| Crystal | Symmetry | Case | Theory | Result |
|---|---|---|---|---|
| NaCaP | F-43m | - | r2SCAN50 | calculated smallest direct gap 4.944 eV; median energy of the optical transitions 7.270 eV |
| Y2Se3 | P-3m1 | +1.5% shear strain between [1-100] and [0001] | HSE06 | calculated smallest direct gap 2.295 eV; hole mass (harmonic mean over directions) 0.289 m_e; median energy of the optical transitions 5.226 eV |
| Be2Cd3SSe4 | I-4m2, #119 | - | evGW@r2SCAN | calculated smallest direct gap 2.369 eV |
| SnSSe | P63mc, #186 | (0001) biaxial strain, ε = +2% | LDA | calculated smallest direct gap 0.798 eV |
| ordered Ga0.5Al0.5Se0.875S0.125 | P3m1, #156 | (0001) biaxial strain, ε = +1.5% | HSE06+D3 | calculated smallest direct gap 1.678 eV; energy relative to the unstrained cell 4.180 meV/atom; mean in-plane stress, positive in tension 1.795 GPa |